amorphous InGaZnO4 (cooled at 270 K/ps), O atom (bonded to 3 Ga; 2.75 Å from the defect) at interstitial H (charge +1; as a hydroxyl; nearest metals Zn at 2.6 Å, In at 2.6 Å, In at 2.7 Å, Ga at 3.4 Å and Ga at 3.4 Å) by HSE06 on r2SCAN geometries (remark: such values missed their lab check; a learned potential made the glass) → ¹⁷O quadrupole coupling constant (C_Q) 4.28 MHz